| Formula | System | Functional | Closest bonding distance of adsorbate F to surface Ru [angstrom] |
|---|---|---|---|
| atomic F adsorbed on Ru(0001), with a quarter layer of O in hcp hollows (2×2) | adsorbate loading of 0.99 per nm² | vdW-DF2 | 1.98 |